[DFT (r2SCAN)] Cu5Sb (Cmmm): resistivity × MFP, worst axis = 10.1 ×10⁻¹⁶ Ω m²
[DFT (r2SCAN)] Sr₂PdPt₄Ge₃ (strontium palladium platinum germanide) (P-4m2): resistivity × MFP, worst axis = 26.6 ×10⁻¹⁶ Ω m²
[DFT (r2SCAN)] Ge₂SSc₆Te₃ (C2/m): resistivity × MFP, worst axis = 46.0 ×10⁻¹⁶ Ω m²
[DFT (r2SCAN)] intermetallic YAgGa₃ (I4mm): resistivity × MFP, worst axis = 73.9 ×10⁻¹⁶ Ω m²
[DFT (r2SCAN)] intermetallic Ti₆MoRh₅ (Cmmm): resistivity × MFP, worst axis = 12.0 ×10⁻¹⁶ Ω m²
[r2SCAN+U] Ag₃Cl₂F₆Mn (C2/m): resistivity × MFP, worst axis = 133 ×10⁻¹⁶ Ω m²
[DFT (r2SCAN)] intermetallic TaNbV₂Ni₂ (Amm2): resistivity × MFP, worst axis = 24.3 ×10⁻¹⁶ Ω m²
[DFT (r2SCAN)] CaCe₂Pb₃Pt₂Rh (Amm2): resistivity × MFP, worst axis = 88.0 ×10⁻¹⁶ Ω m²
[DFT (r2SCAN)] intermetallic PdAu₃ (Pmmn): resistivity × MFP, worst axis = 12.1 ×10⁻¹⁶ Ω m²
[r2SCAN+rVV10] Y₃GaS (yttrium gallium sulfide) (P2₁/m): resistivity × MFP, worst axis = 71.7 ×10⁻¹⁶ Ω m²
[DFT (r2SCAN)] hcp Fe (P6₃/mmc): resistivity × MFP, worst axis = 7.02 ×10⁻¹⁶ Ω m², current spin polarization = 47 %
[r2SCAN+rVV10] intermetallic NaTi₃Bi₅ (P6/mmm): resistivity × MFP, worst axis = 134 ×10⁻¹⁶ Ω m²